Calculated properties

trigonal PtSSe (P3m1) by r²SCAN+rVV10 → lattice constant a 3.639 Å, lattice constant c 20.97 Å, density 8.456 g/cm³, mean distance to the nearest neighbour 2.449 Å, shortest distance from Pt to its first shell of neighbours 2.410 Å, longest distance from Pt to its first shell of neighbours 2.500 Å